DFT results

Task: estimate the r2SCAN result for the trigonal CsY2Si2Te2 (01-11) surface (space group P-3m1, No. 164).
Answer: surface energy σ 0.38 J m⁻²

Task: estimate the HSE06 result for tetragonal BaBe2As2 (space group I4/mcm, No. 140).
Answer: calculated direct band gap 1.81 eV and calculated band gap with SOC 1.46 eV

Q: What does r2SCAN+rVV10 give for monoclinic Rb2ZnBeFeTe4 (space group C2/c, No. 15)?
A: The E_form is -0.69 eV atom⁻¹.

Task: estimate the r2SCAN+rVV10 result for orthorhombic Pd2ZnPb2 (space group Cmce, No. 64).
Answer: mean atomic volume 19.9 Å^3/atom

Q: What does r2SCAN give for the (101) surface of SnGe20Si11 (space group I-42m) (remark: may be polar)?
A: The surface energy σ is 1.32 J m⁻².

Q: What does r2SCAN give for the (10-11) surface of Ti3W2Si3O (space group P63/mcm)?
A: The surface energy σ is 2.45 J m⁻².

Task: estimate the r2SCAN result for tetragonal CuAlGe2P4 (space group I-4, No. 82).
Answer: mean atomic volume 19.4 Å^3/atom

Q: What does PBEsol give for monoclinic Sr2Ge5N8 (space group Cc, No. 9)?
A: The mean atomic volume is 14.3 Å^3/atom.

Q: What does r2SCAN give for hexagonal LuIrIn (space group P-62m, No. 189)?
A: The ρ is 13.10 g/cm³, the E_hull (compound itself excluded from the hull) is 9 meV atom⁻¹, the E_coh is 5.40 eV atom⁻¹ and the D(E_F) is 0.56 per eV per atom.

Task: estimate the r2SCAN+U+rVV10 result for rhombohedral CaNi4O8 (space group R-3m, No. 166).
Answer: ρ 4.37 g/cm³ and E_hull (compound itself excluded from the hull) 46 meV atom⁻¹

Task: estimate the r2SCAN+rVV10 result for CsTi18B18O6N6 (space group P-62m).
Answer: mean atomic volume 10.3 Å^3/atom

Task: estimate the RPBE result for the A15 Mo3Os (100) surface (space group Pm-3n, No. 223) (remark: on the Mo2Os side of (100), next to Mo and Os, at a higher saddle than the lowest, with the bond at 1.78 Å).
Answer: E_TS for N2 dissociation in RPBE 0.03 eV

Task: estimate the HSE06 result for tetragonal SrO2 (space group I4/mmm, No. 139).
Answer: calculated direct band gap 4.68 eV

Q: What does HSE06 give for trigonal Mg63Zn8GeN48 (space group P3, No. 143)?
A: The calculated band gap with SOC is 0.92 eV.

Q: What does r2SCAN+rVV10 give for trigonal LaBiGeO6 (space group P312, No. 149)?
A: The K_0 is 143 GPa.

Task: estimate the r2SCAN+rVV10 result for triclinic GaAsO3 (space group P-1, No. 2).
Answer: K_0 22 GPa